{"compound": "4H-SiC", "system": "B_Si–B_C pair, 4H polytype, charge -1, spin 1/2, on the hexagonal site of Si and the quasi-cubic site of C, about Cs symmetry, nucleus: Si with 3 C at 1.89 to 1.91 Å and 1 B at 1.94 Å, 1.94 Å from the atom with the most spin", "method": "r2SCAN on HSE06 geometries", "atomic spin population (Voronoi partitioning) [electrons]": 0.008}
{"compound": "hydroxylated anatase TiO2(001), with 4.7 terminal OH per nm²", "system": "reaction O-Ti(NMe2)3* + H2O → O-Ti(NMe2)2(OH)* + HNMe2 (co-reactant's ligand exchange; following O-H* + Ti(NMe2)4 → O-Ti(NMe2)3* + HNMe2; the grafted Ti is bonded to one O of the surface), 1.28 nm² cell", "method": "transition-state theory on RPBE//r2SCAN+rVV10", "remark": "r2SCAN+rVV10 missed its lab check on barriers; a barrierless path may exist; a higher saddle may lie on the way; a lower path may exist", "decadic logarithm of the rate per available site in 1/s, from the gas phase over the barrier, at 1 Torr and 100 °C": -9.4, "decadic logarithm of the rate per available site in 1/s, from the gas phase over the barrier, at 1 Torr and 200 °C": -7.0, "decadic logarithm of the rate per available site in 1/s, from the gas phase over the barrier, at 1 Torr and 300 °C": -5.4, "decadic logarithm of the rate per available site in 1/s, from the gas phase over the barrier, at 1 Torr and 400 °C": -4.2, "log10(k/s⁻¹) from the adsorbed state at 100 °C": -1.7, "log10(k/s⁻¹) from the adsorbed state at 200 °C": 1.4}
{"compound": "gaseous TiF(NH3)", "system": "name: amminefluorotitanium", "method": "CCSD(T)//ωB97X-D3(BJ)", "remark": "not checked against measurements; a ground state's spin is unsure", "vertical IP [eV]": 5.82, "AIE [eV]": 5.70}
{"compound": "Lu-substituted AlN in the layered hexagonal phase, kept flat, with Lu at 33.3% cation-site occupancy", "system": "zero pressure, one Al₃₂Lu₁₆N₄₈ SQS", "method": "r2SCAN+rVV10", "remark": "not checked against measurements", "ΔE vs. wurtzite (B4) [meV per formula unit]": 167.6}
{"compound": "a-Ga₂O₃", "system": "O atom (bonded to 3 Ga at 1.78 to 1.94 Å), quenched structure 3, no defects", "method": "r2SCAN", "remark": "such values missed their lab check; a learned potential made the glass", "electric quadrupole coupling constant C_Q of the O-17 nucleus [MHz]": 6.13, "η (EFG)": 0.28}
{"compound": "ZnO", "system": "point defect Liᵢ, defect charge +1, conc. 1E20 cm-3, w/o free-carrier scattering, directional avg.", "method": "PBEsol (partly with r2SCAN force constants) + T-matrix and Boltzmann transport", "remark": "the same calculation in r2SCAN missed its lab check on dopants that give free carriers; the defect's scattering is probably a little low", "reduction in lattice thermal conductivity at 300 K [%]": 22, "defect-induced thermal resistivity at 300 K [m K/kW]": 6.1}
{"compound": "IrF* → Ir* + F* on H-precovered Ir(211) (5.5 H/nm²)", "system": "simulation cell of 1.09 nm² in the surface plane", "method": "optB88-vdW//rev-vdW-DF2", "remark": "this method puts whole depositions too far uphill", "surface reaction energy ΔE, each adsorbate in its own cell [eV]": 0.92}
{"compound": "conversion of adsorbed CH₂CHCHCH and adsorbed oxygen into adsorbed CH₂CHCHC and adsorbed OH on Ru(101̄1)", "method": "optB88-vdW//rev-vdW-DF2", "remark": "not checked against measurements", "surface reaction energy ΔE, each adsorbate in its own cell [eV]": -0.02}
{"compound": "c-BN", "system": "point defect Sb_B, q = +1, S = 1/2, n_def = 1 × 10²⁰ cm⁻³, no scattering by free electrons or holes", "method": "HSE06 (partly with r2SCAN force constants) + T-matrix and Boltzmann transport", "remark": "the same calculation in r2SCAN missed its lab check on dopants that give free carriers; leaves out scattering by the defect's spin or reorientation; from a small supercell, whose images affect the defect strongly", "mode-averaged phonon scattering rate at 3 THz due solely to defect-induced mass disorder [ns⁻¹]": 2.6, "mode-averaged phonon scattering rate at 4 THz due solely to defect-induced mass disorder [ns⁻¹]": 13, "mode-averaged phonon scattering rate at 6 THz due solely to defect-induced mass disorder [ns⁻¹]": 560, "mode-averaged phonon scattering rate at 8 THz due solely to defect-induced mass disorder [ns⁻¹]": 280, "mode-averaged phonon scattering rate at 12 THz due solely to defect-induced mass disorder [ns⁻¹]": 69, "mode-averaged phonon scattering rate at 16 THz due solely to defect-induced mass disorder [ns⁻¹]": 58}
{"compound": "single Ag-for-Ir substitution 0.8 Å under the terminating Si plane of IrSi(011)", "system": "cell edges b₀ < a₀ < c₀", "method": "rev-vdW-DF2", "h_Ag above the clean-surface top atomic plane [Å]": -0.22, "Ag displacement from the ideal lattice site [Å]": 0.64, "r(Ag–nearest Si) [Å]": 2.54, "r(Ag–nearest Ir) [Å]": 2.78, "Bader net atomic charge Q(Ag) [e]": -0.09, "maximum displacement of the host atoms [Å]": 0.25}
{"compound": "Rh_Ru substitutional defect in amorphous Ru₅₀Ti₅₀", "system": "average over sites", "method": "PBEsol on r2SCAN geometries", "remark": "not checked against measurements; a learned potential made the glass; sites were chosen for an easy hop of the host's atom", "binding energy to a neighboring Ru vacancy (positive = attractive) [eV]": 0.06, "ΔE‡ for the hop into a neighboring Ru vacancy [eV]": 0.52}
{"compound": "gas-phase ion-pair formation e⁻ + SiMe(CF3) → Si(CF3)⁺ (rearranged) + CH3⁻ + e⁻", "method": "r2SCAN-D4//ωB97X-D3(BJ)", "remark": "not checked against measurements", "thermochemical threshold at 0 K [eV]": 9.94}
{"compound": "bare monoclinic HfO2(-111)", "system": "C atom (bonded to H, 2 C and Hf; one of 5 alike) of intact adsorbed HfCp(NMe2)3, coverage 0.76 per nm²", "method": "r2SCAN ΔSCF on r2SCAN+rVV10 geometries", "remark": "its lab check passed, but had no case like this", "EB(C 1s) (adsorbate-free surface E_vac = 0, calibrated to one experimental line) [eV]": 289.74}
{"compound": "single O₂ molecule in an interstitial position in amorphous 1:5 In-Zn oxide", "system": "sites beside voids, averaged", "method": "HSE06 (relaxed in HSE06)", "remark": "a learned potential made the glass; not checked against measurements, and a related check on crystals missed", "(−/2−) double acceptor level below the conduction band [eV]": 0.36}
{"compound": "a-InGaZnO (In:Ga:Zn = 5:1:6)", "system": "O atom (bonded to 4 In; 2.71 Å from the defect) at interstitial H (charge -1; as H on metal; nearest metals Zn at 1.7 Å, Zn at 1.8 Å, In at 2.6 Å, In at 2.9 Å and Ga at 3.0 Å)", "method": "r2SCAN", "remark": "such values missed their lab check; a learned potential made the glass; usually not the lowest form at this charge", "electric quadrupole coupling constant C_Q of the O-17 nucleus [MHz]": 3.58, "η (EFG)": 0.14}
{"compound": "zinc-blende BP", "space_group": "F-43m", "system": "interstitial H, charge +1, no free-carrier scattering, 1e20 defects/cm³", "method": "r2SCAN + T-matrix and Boltzmann transport", "remark": "this method missed its lab check on dopants that give free carriers; rough, as an atom is too loosely held to be harmonic; its structure depends on the supercell's size", "κL (300 K, massless defect, IFC perturbation only) [W/m·K]": 217}
{"compound": "gaseous Nb(NtBu)F3", "system": "name: (tert-butylimido)trifluoroniobium", "method": "ωB97M-V//ωB97X-D3(BJ)", "Nb 4d character of the excess-electron orbital in the relaxed anion [%]": 63, "Nb 5s character of the excess-electron orbital in the relaxed anion [%]": 17, "F 2p character of the excess-electron orbital in the relaxed anion [%]": 9, "N 2p character of the excess-electron orbital in the relaxed anion [%]": 4, "excess-electron orbital weight outside the occupied free-atom shells (relaxed anion) [%]": 5, "RMS radius of the excess-electron orbital in the relaxed anion [Å]": 1.6}
{"compound": "a-Al₂O₃ slab with 7.2 surface OH per nm²", "system": "Mo(CO)6 adsorbed on a full inhibitor layer of CF3COOH (bound by CF3COOH + OH* → C2O2F3* + H2O; 3.6 per nm²), 1.11 nm² supercell, gas pressure 10 Pa", "method": "transition-state theory on ωB97M-V//r2SCAN+rVV10", "remark": "not checked against measurements; one patch of a glass that a learned potential made; the slab has a lower form; with estimated vibrations", "log10 of the equilibrium fractional coverage by the intact molecule at 250 °C, ignoring reactions": -7.1}
{"compound": "argon–ruthenium neutral-atom pair in isolation", "system": "b = 0 trajectory on the lowest electronic state found, as a function of relative translational energy", "method": "scalar-relativistic r2SCAN", "remark": "not checked against measurements", "distance of closest approach at 1000 eV [Å]": 0.563, "distance of closest approach at 3000 eV [Å]": 0.3853}
{"compound": "diffusion of the interstitial N along the Σ3 (112)[1-10] symmetric tilt grain boundary in CsCl-type IrAl", "method": "PBEsol", "remark": "not checked against measurements", "migration barrier along [11̄0] [eV]": 1.25, "migration barrier along [111̄] [eV]": 1.95, "migration barrier along the easiest direction, referenced to bulk [eV]": 0.75, "migration barrier in the easiest direction minus the bulk's, plus the segregation energy [eV]": -1.21}
{"compound": "H interstitial in amorphous In-Ga-Zn-O (In:Ga:Zn = 2:3:1)", "system": "structure 6, 174 atoms per cell", "method": "HSE06 + transition-state theory with r2SCAN prefactors", "remark": "a learned potential made the glass; the activation energy is too high, to judge by measurements", "log10 diffusion coefficient (cm²/s) of the defect with charge +1 at T = 100 °C": -20.1, "log10 diffusion coefficient (cm²/s) of the defect with charge +1 at T = 200 °C": -16.4, "log10 diffusion coefficient (cm²/s) of the defect with charge +1 at T = 300 °C": -14.0, "log10 diffusion coefficient (cm²/s) of the defect with charge +1 at T = 400 °C": -12.2}
{"compound": "C", "space_group": "Fd-3m", "system": "30° Shockley partial, Burgers vector 1/6⟨112⟩, line along ⟨110⟩, glide plane (111), core structure: shuffle set, without the glide set's core column, dipole array with cores 12 Å apart", "method": "dielectric-dependent r2SCAN hybrid on r2SCAN geometries", "remark": "the same calculation in r2SCAN missed its lab check", "relative core energy ΔE_core (vs the r2SCAN ground-state core) [eV/Å]": 1.268}
{"compound": "SiI₃ on Ni-terminated δ-Ni₂Si(100), axes b < a < c", "method": "r2SCAN+rVV10//rev-vdW-DF2", "remark": "the same calculation in rev-vdW-DF2 missed its lab check; some starts fell apart, so it may be short-lived", "formation energy relative to HI(g), SiH₄(g) and H₂(g) [eV]": -5.11}
{"compound": "bare Cu(111)", "system": "Br atom (in BBr2; bonded to B, and to Cu of the surface) of reacted BBr3 (split into BBr2 (on Cu) and Br (on Cu)), coverage 1.14 per nm²", "method": "RPBE ΔSCF on r2SCAN+rVV10 geometries", "remark": "its lab check passed, but had no case like this; other products may be lower", "Fermi-referenced Br 3d5/2 XPS binding energy calibrated to a single measured peak [eV]": 69.32}
{"compound": "gaseous In(SH)⁻", "system": "doublet, anion of: (sulfanyl)indium", "method": "ωB97X-D3(BJ)", "In partial atomic charge (Hirshfeld) [e]": -0.51, "total Hirshfeld charge of the mercapto group [e]": -0.49, "Hirshfeld ρs(In)": 0.93, "Hirshfeld spin population on the sulfanyl ligand": 0.07}
{"compound": "unsupported 6-cation-layer slab model of the rutile (P42/mnm) SnO₂ (101) surface", "system": "surface loading of 3 HF for every 27 Å² of each face", "method": "LDA on r2SCAN+rVV10 geometries", "remark": "not checked against measurements; some molecules are loosely bound and turn easily; sensitive to the arrangement of H", "absolute vacuum-level difference between the two surfaces [eV]": 0.00}
{"compound": "dissociation of adsorbed AlCl₃ into adsorbed AlCl₂ and Cl on Mo(321)", "method": "harmonic transition-state theory on RPBE//rev-vdW-DF2", "remark": "it probably has a faster way to split", "log10 kf(200 °C) in s⁻¹": 10.9, "log10 kf(300 °C) in s⁻¹": 11.2, "log10 kf(400 °C) in s⁻¹": 11.4, "log10 of the reverse rate constant in s⁻¹ at 300 °C, per site at unit coverages": 3.9, "log10 of the fraction of gas-phase collisions with the surface that lead to reaction at 300 °C": 0.0}
{"compound": "amorphous SiO₂ with an areal OH density of 4.1 groups/nm²", "system": "reaction O-H* + O-AlMe(OiPr)* → (O)2Al(OiPr)* + CH4 (later ligand exchange; following O-H* + AlMe2(OiPr) → O-AlMe(OiPr)* + CH4; the grafted Al is bonded to one O and one OH of the surface), 1.45 nm² slab cell", "method": "transition-state theory on ωB97M-V//r2SCAN+rVV10 with a CCSD(T) cluster correction", "remark": "r2SCAN+rVV10 missed its lab check on barriers; a higher saddle may lie on the way; one patch of a glass that a learned potential made", "log10[k(100 °C)/s⁻¹]": -0.3, "log10[k(200 °C)/s⁻¹]": 2.4, "log10[k(300 °C)/s⁻¹]": 4.1, "log10[k(400 °C)/s⁻¹]": 5.3}
{"compound": "ZrHfO₄", "space_group": "P1̄", "system": "point defect Liᵢ, atomically ordered alloy, each species in equilibrium with its pure elemental phase", "method": "rev-vdW-DF2 with HSE06 band edges", "remark": "a lower state may be missing; not checked against measurements", "formation energy (EF = Eg/2) [eV]": -1.11, "favoured charge state with the Fermi energy at the middle of the band gap [e]": 1}
{"compound": "electron-impact cracking of SbFBr₂ gas to SbFBr⁺ + Br + 2e⁻", "method": "CCSD(T)//ωB97X-D3(BJ)", "remark": "not checked against measurements", "thermochemical threshold at 0 K [eV]": 11.14}
{"compound": "a-InGaZnO (In:Ga:Zn = 4:2:3)", "system": "Zn atom (bonded to 4 O; 3.19 Å from the defect) at interstitial H (charge -1; as a hydroxyl; nearest metals Zn at 2.5 Å, In at 2.7 Å, In at 2.7 Å, In at 2.9 Å and Ga at 3.1 Å)", "method": "r2SCAN", "remark": "such values missed their lab check; a learned potential made the glass; it may ionize in a larger cell; metals trap two of the electrons, and in HSE06 such forms are almost never as stable as charge +1", "⁶⁷Zn C_Q [MHz]": -17.9, "η (EFG)": 0.33}
{"compound": "Zn+Zr co-substituted GaN in the zinc blende structure (cation site fractions: Zn 25%, Zr 25%)", "system": "zero pressure, one Ga₂₄Zn₁₂Zr₁₂N₄₈ SQS", "method": "r2SCAN", "remark": "not checked against measurements", "unit-cell parameter a [Å]": 4.646}